Computed values

K2AgCl (space group Cmcm) was studied in SevenNet-0 (machine-learned potential) (remark: doubtful: it relaxed to a cell whose proportions differ from the given one's by over 8%), where its bulk modulus K equals 10 GPa. Within PET-OMat-S (machine-learned potential), Al8MoTi3 (space group Cm) is found to have a bulk modulus K of 111 GPa. Within SOGGA, Al4As5In2P (space group P3m1) is found to have a bulk modulus K of 70 GPa. Co4GeSc2Sn (space group P4/nmm) was studied in GGA-PBEsol, where its bulk modulus K equals 166 GPa.